* ordered PtGe0.5Si0.5 (space group No. 31): DFT (r2SCAN) crystal density 12.94 g/cm³, average nearest-neighbor distance 2.452 Å, lattice constant a 3.642 Å, b lattice parameter 5.744 Å, length of lattice vector c 6.021 Å, mean Pt-site bond distance (CN = 10) 2.717 Å
* F6LiTa (space group No. 12): DFT (r2SCAN) crystal density 4.453 g/cm³, average nearest-neighbor distance 1.918 Å, lattice constant a 9.298 Å, b lattice parameter 5.530 Å, length of lattice vector c 5.356 Å, conventional unit-cell parameter β 125.2 deg
* CdLaSi2 (space group No. 164): DFT (r2SCAN) crystal density 5.477 g/cm³, average nearest-neighbor distance 2.705 Å, lattice constant a 4.331 Å, length of lattice vector c 11.48 Å, mean Cd-site bond distance (CN = 4) 2.670 Å
* GeMg2O4 (space group No. 74): hybrid DFT (HSE06) crystal density 4.287 g/cm³, average nearest-neighbor distance 1.860 Å, lattice constant a 5.818 Å, b lattice parameter 11.76 Å, length of lattice vector c 8.390 Å, mean Ge-site bond distance (CN = 4) 1.770 Å; vs measured: GeMg2O4 (olivine, Pnma): density 4.04 g/cm³
* Al4AuPt (space group No. 123): DFT (r2SCAN) crystal density 7.829 g/cm³, average nearest-neighbor distance 2.557 Å, avg. distance from Au to its 8 NNs 2.624 Å, avg. distance from Pt to its 8 NNs 2.543 Å
* ScZr4Al (space group Cmmm): DFT-PBEsol crystal density 5.720 g/cm³, average nearest-neighbor distance 3.059 Å, lattice constant a 4.346 Å, b lattice parameter 13.55 Å, length of lattice vector c 4.307 Å, mean Al-site bond distance (CN = 12) 3.090 Å
* LiSeTeY (space group No. 160): DFT (r2SCAN) crystal density 4.848 g/cm³, average nearest-neighbor distance 2.913 Å, lattice constant a 4.200 Å, length of lattice vector c 20.35 Å, mean Li-site bond distance (CN = 6) 2.950 Å
* Br2Cl4InRbSn (space group No. 5): DFT-PBEsol crystal density 3.306 g/cm³, average nearest-neighbor distance 2.676 Å, lattice constant a 7.303 Å, b lattice parameter 12.03 Å, length of lattice vector c 7.108 Å, conventional unit-cell parameter β 93.31 deg
* CdHgMg2Se5Zn (space group No. 8): DFT-PBEsol crystal density 5.208 g/cm³, average nearest-neighbor distance 2.533 Å, lattice constant a 13.89 Å, b lattice parameter 4.202 Å, length of lattice vector c 10.30 Å, conventional unit-cell parameter β 119.3 deg
* AlNaTe4Zn2 (space group No. 121): DFT (r2SCAN) crystal density 4.590 g/cm³, average nearest-neighbor distance 2.680 Å, lattice constant a 6.433 Å, length of lattice vector c 12.08 Å, mean Na-site bond distance (CN = 4) 2.942 Å
* HfZrTi2P2 (space group I4mm): DFT-PBEsol crystal density 7.476 g/cm³, average nearest-neighbor distance 2.616 Å, lattice constant a 3.646 Å, length of lattice vector c 14.28 Å, mean Hf-site bond distance (CN = 5) 2.687 Å
* AlHfRu2 (space group No. 166): DFT (r2SCAN) crystal density 11.20 g/cm³, average nearest-neighbor distance 2.697 Å, lattice constant a 4.406 Å, length of lattice vector c 10.79 Å, mean Hf-site bond distance (CN = 8) 2.698 Å
* Ga2Ti (space group No. 65): DFT (r2SCAN) (remark: doubtful: the cells may differ in a second way, such as a distortion that only some of them made, so their differences needn't come from the stated change) crystal density 6.647 g/cm³, average nearest-neighbor distance 2.550 Å, avg. distance from Ga to its 3 NNs 2.521 Å
* CuAlTe2 (space group I-42d): DFT (r2SCAN) crystal density 5.240 g/cm³, average nearest-neighbor distance 2.597 Å, lattice constant a 6.042 Å, length of lattice vector c 12.00 Å, avg. distance from Cu to its 4 NNs 2.582 Å; vs measured: density 5.5 g/cm³ (chalcopyrite), a = 5.976, c = 11.8 Å (chalcopyrite, 298 K)
* AsN4O4Sb3 (space group No. 1): DFT (r2SCAN) crystal density 4.143 g/cm³, average nearest-neighbor distance 1.850 Å, lattice constant a 5.371 Å, b lattice parameter 5.395 Å, length of lattice vector c 7.781 Å, avg. distance from Sb to its 4 NNs 1.934 Å
* LiBaP (space group P-6m2): DFT-PBEsol crystal density 3.977 g/cm³, average nearest-neighbor distance 2.799 Å, lattice constant a 4.366 Å, length of lattice vector c 4.433 Å, mean P-site bond distance (CN = 3) 2.521 Å